Formula  Space group  Case  Functional  Remark  Result
InGaZnO<sub>4</sub> (IGZO)  P2/m, no. 10  hafnium–oxygen complex (Hf<sub>In</sub>–O<sub>i</sub>), Ga and Zn in ordered rows, defect charge +2, total spin 1/2, In site: mean In–O 2.19 Å (×6), approximate point group Cs  PBEsol on HSE06 geometries  -  total spin population on the Ga atoms 0.00 electrons; total spin population on the Hf atoms -0.01 electrons; total spin population on the In atoms 0.02 electrons; total spin population on the O atoms 0.98 electrons; total spin population on the Zn atoms 0.01 electrons
alpha-gallium nitride  -  gallium-on-nitrogen antisite (Ga<sub>N</sub>), q = +3, S = 1/2, approximate Cs symmetry  DD-PBE0 on HSE06 geometries  this charge is never the stable one  total spin population on the Ga atoms 0.64 electrons; total spin population on the N atoms 0.36 electrons
β-gallium oxide  C2/m, no. 12  gallium-site zinc (Zn<sub>Ga</sub>), charge +1, spin 1, on the Ga site with 4 O at a mean 1.84 Å, about Cs symmetry  DD-PBE0 on HSE06 geometries  -  total spin population on the Ga atoms -0.04 electrons; total spin population on the O atoms 2.04 electrons; total spin population on the Zn atoms 0.01 electrons